Calculated properties

Lu substituting for Ba (Lu$_{Ba}$) (6-fold site) in Ba$_{3}$MoO$_{6}$ (C2/m, no. 12) (1 in 12) was studied in DFT-r2SCAN, where its substitution energy equals -2.55 eV.
Within DFT-PBEsol, Mg substituting for Co (Mg$_{Co}$) in inverse Heusler Fe$_{2}$CoGe (1 in 8) is found to have a substitution energy of 1.44 eV.
Fe substituting for Co (Fe$_{Co}$) in CoNiB (Fdd2, no. 43) (1 in 8) was studied in PET-OMat-S (machine-learned potential), where its substitution energy equals 0.26 eV.
Sc substituting for Hf (Sc$_{Hf}$) in HfMoGe (P31m, no. 157) (1 in 9) was studied in DFT-r2SCAN, where its substitution energy equals 0.18 eV.
Within DFT-HSE06, Ge substituting for In (Ge$_{In}$) (14-fold site) in ZrTiPd$_{2}$Cu$_{2}$In$_{2}$ (P-4m2, no. 115) (1 in 8) (remark: doubtful: it includes the strain energy of another functional's geometry) is found to have a substitution energy of 0.09 eV.
Pt substituting for Rh (Pt$_{Rh}$) in KRhO$_{2}$ (R-3m, no. 166) (1 in 7) was studied in DFT-PBEsol (remark: doubtful: two programs disagree under PBEsol), where its substitution energy equals 1.81 eV.
Ru substituting for Rh (Ru$_{Rh}$) (site 2 of 3) in La$_{2}$Rh$_{4}$NiAs$_{3}$ (C222, no. 21) (1 in 12) was studied in DFT-PBEsol (remark: doubtful: it relaxed to a cell whose proportions differ from the given one's by over 8%), where its substitution energy equals 0.35 eV.
Cu substituting for Ir (Cu$_{Ir}$) (site 1 of 2) in TaIr (Pmma, no. 51) (1 in 12) was studied in DFT-PBEsol, where its substitution energy equals 1.39 eV.
Within DFT-HSE06, In substituting for Pd (In$_{Pd}$) in palladium diselenide (PdSe$_{2}$) (Pa-3, no. 205) (1 in 8) is found to have a substitution energy of 0.06 eV.
Be substituting for Si (Be$_{Si}$) in magnesium orthosilicate (Mg$_{2}$SiO$_{4}$) (P-3m1, no. 164) (1 in 6) was studied in r2SCAN-L (remark: doubtful: it includes the strain energy of another functional's geometry), where its substitution energy equals 5.82 eV.
Re substituting for Mn in Mn3Co8Si5 (Pm-3m) (1 in 6) was studied in DFT-PBEsol, where its substitution energy equals 2.11 eV.
Br substituting for Te (Br$_{Te}$) in antimony telluroiodide (SbTeI) (C2/m, no. 12) (1 in 12) was studied in rVV10 (remark: doubtful), where its substitution energy equals -0.26 eV.
Within DFT-r2SCAN, Cd substituting for Cu (Cd$_{Cu}$) in double perovskite Sr$_{2}$IrCuO$_{6}$ (1 in 5) (remark: not the ground state) is found to have a substitution energy of -0.60 eV.
Zr substituting for Pd (Zr$_{Pd}$) (site 3 of 3) in vysotskite (palladium sulfide) (1 in 16) was studied in DFT-r2SCAN, where its substitution energy equals -2.36 eV.
Ta substituting for Nb (Ta$_{Nb}$) (6-fold site) in Dion–Jacobson phase CsSr$_{2}$Nb$_{3}$O$_{10}$ (1 in 6) was studied in r2SCAN+D3(BJ)-ATM, where its substitution energy equals -0.79 eV.
Ge substituting for In (Ge$_{In}$) in SrLa$_{2}$InN (P2/m, no. 10) (1 in 6) was studied in DFT-r2SCAN, where its substitution energy equals -0.28 eV.
Vanadium substituting for Nb (site 1 of 2) in Ti$_{5}$Nb$_{3}$N$_{8}$ (P-1, no. 2) (1 in 6) was studied in DFT-PBEsol, where its substitution energy equals 0.05 eV.
Within vdW-DF-cx, Au substituting for Ag in Ni4AgIn (F-43m) (1 in 4) (remark: not the ground state; doubtful: it includes the strain energy of another functional's geometry) is found to have a substitution energy of -0.18 eV.
Pb substituting for In (Pb$_{In}$) (next to 6 Pd) in Y$_{2}$PtPd$_{3}$In$_{2}$ (P3m1, no. 156) (1 in 8) was studied in N12 (remark: doubtful: it includes the strain energy of another functional's geometry), where its substitution energy equals 0.51 eV.
Al substituting for In (Al$_{In}$) (12-fold site) in HfCoIn$_{5}$ (P4/mmm, no. 123) (1 in 20) was studied in DFT (LDA) (remark: doubtful: it includes the strain energy of another functional's geometry), where its substitution energy equals -0.18 eV.
Within DFT-HSE06, O substituting for S (site 2 of 3) in La3CuSiS7 (P63) (1 in 14) (remark: doubtful: it includes the strain energy of another functional's geometry) is found to have a substitution energy of -0.88 eV.
Cl substituting for Ga in hexagonal GaTe (P63/mmc) (1 in 16) was studied in HSE06+D3(BJ), where its substitution energy equals 1.31 eV.
Within DFT-HSE06, Sc substituting for Zr (Sc$_{Zr}$) (13-fold site) in Zr$_{6}$RuBi$_{2}$ (P31m, no. 157) (1 in 18) is found to have a substitution energy of -0.32 eV.
Within PET-OMat-S (machine-learned potential), Pb substituting for Al in Al2C (P-3m1) (1 in 18) is found to have a substitution energy of 2.99 eV.
Sn substituting for Bi (Sn$_{Bi}$) in Bi$_{2}$Sb$_{2}$SeTe$_{5}$ (C2/m, no. 12) (1 in 6) was studied in MACE-MPA-0+D3(BJ) (machine-learned potential), where its substitution energy equals -0.01 eV.
Within MACE-MPA-0 (machine-learned potential), Hg substituting for Ga (Hg$_{Ga}$) in Ti$_{3}$Ga$_{2}$O (P4$_{1}$32, no. 213) (1 in 8) is found to have a substitution energy of 0.99 eV.
O substituting for N (O$_{N}$) in H$_{4}$MnAs$_{3}$NS$_{6}$ (R3, no. 146) (1 in 4) was studied in optPBE-vdW (remark: doubtful: it includes the strain energy of another functional's geometry), where its substitution energy equals 1.72 eV.
Au substituting for Sn (Au$_{Sn}$) in A15 niobium-tin (Pm-3n, no. 223) (1 in 8) was studied in MACE-MPA-0 (machine-learned potential), where its substitution energy equals 0.65 eV.
Within DFT-HSE06, Si substituting for Ga (Si$_{Ga}$) (site 2 of 4) in Ga$_{4}$Al$_{2}$P$_{3}$Sb$_{3}$ (P3m1, no. 156) (1 in 12) (remark: doubtful) is found to have a substitution energy of 1.37 eV.
Pb substituting for Ga in InGa4Sb5 (I-4) (1 in 12) was studied in DFT-r2SCAN, where its substitution energy equals 1.26 eV.
Within DFT-HSE06, Te substituting for S (Te$_{S}$) in RbTlS (P3m1, no. 156) (1 in 9) is found to have a substitution energy of 0.06 eV.
Within TM, In substituting for Sn in LaIr2SnSb (Cmme) (1 in 6) (remark: doubtful: it includes the strain energy of another functional's geometry) is found to have a substitution energy of 0.55 eV.